First-principles data

r2SCAN gives Mg2CoRhGa3 in P2/m (2 + 2 superlattice) an energy of formation of -0.4 eV per atom.
PBEsol predicts that InBAl4P2Sb4 in Pmm2 (1 + 1 superlattice) has an energy of formation of 0.0 eV per atom.
MACE-MPA-0 (machine-learned potential) predicts that ordered Sr0.5Ca0.5GeN in P4mm ((1+1) SL) has an energy of formation of -0.6 eV per atom.
PET-OMAD-S (machine-learned potential) predicts that Pb3SnSe2S2 in Pmm2 ((1+1) SL) (remark: doubtful) has an energy of formation of -0.5 eV per atom.
SevenNet-0 (machine-learned potential) gives Mg2TiVIr2Zn2 in Pmn21 (2 + 2 superlattice) an energy of formation of -0.4 eV per atom.
optPBE-vdW gives SnCdTe2 in P63mc an energy of formation of -0.2 eV per atom.
LDA gives ordered KZr0.5Ti0.5O3 in P2/m ((2+2) SL) (remark: doubtful: it includes the strain energy of another functional's geometry) an energy of formation of -2.7 eV per atom.
r2SCAN gives ordered ZnSi0.5Ge0.5PSb in P1 ((1+1) SL) an energy of formation of -0.2 eV per atom.
OFR2 predicts that Hf2ZrN in Cmmm (remark: doubtful: it includes the strain energy of another functional's geometry) has an energy of formation of -1.1 eV per atom.
r²SCAN-L predicts that ordered Mo0.5W0.5Si0.5Ge1.5 in Amm2 ((1+1) SL) has an energy of formation of 0.0 eV per atom.
HSE06 gives VCoSi in P63/mmc (remark: doubtful: it includes the strain energy of another functional's geometry) an energy of formation of -0.3 eV per atom.
HSE06 predicts that BaSrNi2S6 in P-3m1 (2 + 2 superlattice) has an energy of formation of -1.0 eV per atom.
PBEsol predicts that CsKRuI6 in F-43m ((1+1) SL) has an energy of formation of -0.9 eV per atom.
PBEsol predicts that Hf4Fe3Ir in P4/mmm has an energy of formation of -0.5 eV per atom.
HSE06 predicts that YLu in P-6m2 ((3+3) SL) has an energy of formation of 0.0 eV per atom.
OFR2 predicts that Cs3RbK2BiAs in P3m1 ((1+1) SL) (remark: doubtful: it includes the strain energy of another functional's geometry) has an energy of formation of -0.4 eV per atom.
RPA@r²SCAN gives CoGe2 in I4/mcm an energy of formation of 0.0 eV per atom.
r2SCAN gives AgAlO2 in P63/mmc an energy of formation of -2.2 eV per atom.
PET-OMat-S (machine-learned potential) gives Hf4Au2AlIn in P4/mmm (1 + 1 superlattice) an energy of formation of -0.3 eV per atom.
r2SCAN predicts that Sc4RuAg2Ga in R-3m has an energy of formation of -0.5 eV per atom.
PBEsol predicts that MgZrCo2Ni2 in P-4m2 (2 + 2 superlattice) has an energy of formation of -0.3 eV per atom.
HSE06 predicts that ordered Ba0.5Sr0.5PbBr in R3m ((1+1) SL) (remark: doubtful: it includes the strain energy of another functional's geometry) has an energy of formation of -1.4 eV per atom.
HSE06+D3(BJ) predicts that ordered HfSnSSe2.5Te0.5 in P3m1 ((2+2) SL) (remark: doubtful: it includes the strain energy of another functional's geometry) has an energy of formation of -1.0 eV per atom.
Experiment gives Al2Te3 (phase not stated) a formation enthalpy of -319 kJ/mol. SOGGA predicts that Al2Te3 in I41md has an energy of formation of -0.3 eV per atom.
PET-OMat-S (machine-learned potential) predicts that Sr4BiSbBr2 in P2/m ((1+1) SL) has an energy of formation of -1.4 eV per atom.
PBEsol predicts that LaNiCu2 in R3m has an energy of formation of -0.2 eV per atom.
rev-vdW-DF2 gives ZrSeTe in P-3m1 an energy of formation of -1.1 eV per atom.
r2SCAN predicts that ordered Ta0.5Nb0.5Co3 in P4/mmm ((2+2) SL) has an energy of formation of 0.0 eV per atom.
r²SCAN+rVV10 gives Sr3Pb3Sn2O2 in R-3m ((2+2) SL) (remark: doubtful: it includes the strain energy of another functional's geometry) an energy of formation of -1.1 eV per atom.
PBEsol gives Co3Ni3Cu2 in Pmn21 (2 + 2 superlattice) an energy of formation of 0.1 eV per atom.
TM gives ordered CsSn0.5Ge0.5ClBr2 in Cm ((1+1) SL) (remark: doubtful: it includes the strain energy of another functional's geometry) an energy of formation of -1.4 eV per atom.
r2SCAN predicts that YLuLa6O2 in Pmma (2 + 2 superlattice) has an energy of formation of -1.2 eV per atom.